Ba3InN (C2/m), point defect V(N)⁰ by r²SCAN => net magnetic moment of the vacancy supercell relative to the pristine supercell 0.55 μ_B